First-principles data

When PtPd2Ge4 in R-3m is calculated with PBEsol, the single-crystal elastic constant C33 is 243.1 GPa, the single-crystal elastic constant C44 is 30.56 GPa, the Voigt-Reuss-Hill Poisson ratio ν_VRH is 0.399, the longitudinal wave velocity of the polycrystalline aggregate is 4.205 km s⁻¹, the speed of sound (shear waves, polycrystal) is 1.726 km s⁻¹ and the θ_D from elastic constants is 225.1 K.
When Ni₂Sn₃ in P6₃/mmc is calculated with PBEsol, the single-crystal elastic constant C33 is 181.8 GPa, the single-crystal elastic constant C44 is 65.29 GPa, the Voigt-Reuss-Hill Poisson ratio ν_VRH is 0.292, the longitudinal wave velocity of the polycrystalline aggregate is 4.574 km s⁻¹, the speed of sound (shear waves, polycrystal) is 2.477 km s⁻¹ and the θ_D from elastic constants is 311.6 K.
When CsYSnCl6 in P312 is calculated with PBEsol, the single-crystal elastic constant C33 is 10.86 GPa, the single-crystal elastic constant C44 is 5.36 GPa, the Voigt-Reuss-Hill Poisson ratio ν_VRH is 0.377, the longitudinal wave velocity of the polycrystalline aggregate is 2.472 km s⁻¹, the speed of sound (shear waves, polycrystal) is 1.097 km s⁻¹ and the θ_D from elastic constants is 111.0 K.
When Sr₂MgIn₂ in P4/mbm is calculated with PBEsol, the single-crystal elastic constant C33 is 49.55 GPa, the single-crystal elastic constant C44 is 22.30 GPa, the Voigt-Reuss-Hill Poisson ratio ν_VRH is 0.251, the longitudinal wave velocity of the polycrystalline aggregate is 3.566 km s⁻¹, the speed of sound (shear waves, polycrystal) is 2.055 km s⁻¹ and the θ_D from elastic constants is 213.6 K.
When Ti₅Rh₄Pt in P4/mmm is calculated with PBEsol, the single-crystal elastic constant C33 is 279.8 GPa, the single-crystal elastic constant C44 is 60.39 GPa, the Voigt-Reuss-Hill Poisson ratio ν_VRH is 0.380, the longitudinal wave velocity of the polycrystalline aggregate is 5.393 km s⁻¹, the speed of sound (shear waves, polycrystal) is 2.369 km s⁻¹ and the θ_D from elastic constants is 326.1 K.
When Mg2RuGa in P63/mmc is calculated with PBEsol, the single-crystal elastic constant C33 is 111.2 GPa, the single-crystal elastic constant C44 is 41.79 GPa, the Voigt-Reuss-Hill Poisson ratio ν_VRH is 0.318, the longitudinal wave velocity of the polycrystalline aggregate is 5.213 km s⁻¹, the speed of sound (shear waves, polycrystal) is 2.696 km s⁻¹ and the θ_D from elastic constants is 347.3 K.
When V3CoNi2Si3 in P3m1 is calculated with PBEsol, the single-crystal elastic constant C33 is 290.4 GPa, the single-crystal elastic constant C44 is 49.31 GPa, the Voigt-Reuss-Hill Poisson ratio ν_VRH is 0.372, the longitudinal wave velocity of the polycrystalline aggregate is 6.598 km s⁻¹, the speed of sound (shear waves, polycrystal) is 2.974 km s⁻¹ and the θ_D from elastic constants is 421.9 K.
When BaPtGaSn₂ in I4mm is calculated with HSE06, the single-crystal elastic constant C33 is 110.7 GPa, the single-crystal elastic constant C44 is 34.89 GPa and the Voigt-Reuss-Hill Poisson ratio ν_VRH is 0.286.
We ran PBEsol on Zr₃RhNi₂Ga₃ in P6̄2m and found that its single-crystal elastic constant C33 is 185.0 GPa, its single-crystal elastic constant C44 is 87.56 GPa, its Voigt-Reuss-Hill Poisson ratio ν_VRH is 0.316, its longitudinal wave velocity of the polycrystalline aggregate is 5.499 km s⁻¹, its speed of sound (shear waves, polycrystal) is 2.850 km s⁻¹ and its θ_D from elastic constants is 379.0 K.
When Hf₄GaSi in I422 is calculated with r²SCAN, the single-crystal elastic constant C33 is 249.8 GPa, the single-crystal elastic constant C44 is 110.8 GPa, the Voigt-Reuss-Hill Poisson ratio ν_VRH is 0.229, the longitudinal wave velocity of the polycrystalline aggregate is 4.660 km s⁻¹, the speed of sound (shear waves, polycrystal) is 2.763 km s⁻¹ and the θ_D from elastic constants is 341.0 K.
We ran PBEsol on CaIr₂In₇ in I4/mmm and found that its single-crystal elastic constant C33 is 100.4 GPa, its single-crystal elastic constant C44 is 30.38 GPa, its Voigt-Reuss-Hill Poisson ratio ν_VRH is 0.325, its longitudinal wave velocity of the polycrystalline aggregate is 3.597 km s⁻¹, its speed of sound (shear waves, polycrystal) is 1.830 km s⁻¹ and its θ_D from elastic constants is 216.9 K.
We ran PBEsol on CoIn₈ in P6̄2m and found that its single-crystal elastic constant C33 is 70.62 GPa, its single-crystal elastic constant C44 is 26.16 GPa, its Voigt-Reuss-Hill Poisson ratio ν_VRH is 0.383, its longitudinal wave velocity of the polycrystalline aggregate is 3.039 km s⁻¹, its speed of sound (shear waves, polycrystal) is 1.322 km s⁻¹ and its θ_D from elastic constants is 156.8 K.
When TiTaCu in P4/nmm is calculated with PBEsol, the single-crystal elastic constant C33 is 244.5 GPa, the single-crystal elastic constant C44 is 82.77 GPa, the Voigt-Reuss-Hill Poisson ratio ν_VRH is 0.320, the longitudinal wave velocity of the polycrystalline aggregate is 4.836 km s⁻¹, the speed of sound (shear waves, polycrystal) is 2.490 km s⁻¹ and the θ_D from elastic constants is 335.5 K.
We ran PBEsol on VNi3 in P63/mmc and found that its single-crystal elastic constant C33 is 439.6 GPa, its single-crystal elastic constant C44 is 75.95 GPa, its Voigt-Reuss-Hill Poisson ratio ν_VRH is 0.307, its longitudinal wave velocity of the polycrystalline aggregate is 6.633 km s⁻¹, its speed of sound (shear waves, polycrystal) is 3.498 km s⁻¹ and its θ_D from elastic constants is 527.1 K.
We ran r²SCAN on Ta₃RhPt₂ in P4/mmm and found that its single-crystal elastic constant C33 is 455.7 GPa, its single-crystal elastic constant C44 is 145.6 GPa, its Voigt-Reuss-Hill Poisson ratio ν_VRH is 0.314, its longitudinal wave velocity of the polycrystalline aggregate is 4.779 km s⁻¹, its speed of sound (shear waves, polycrystal) is 2.488 km s⁻¹ and its θ_D from elastic constants is 329.2 K.
We ran PBEsol on Hf₃AuCu₂Zn₃ in P6̄2m and found that its single-crystal elastic constant C33 is 141.2 GPa, its single-crystal elastic constant C44 is 92.81 GPa, its Voigt-Reuss-Hill Poisson ratio ν_VRH is 0.352, its longitudinal wave velocity of the polycrystalline aggregate is 4.112 km s⁻¹, its speed of sound (shear waves, polycrystal) is 1.965 km s⁻¹ and its θ_D from elastic constants is 260.7 K.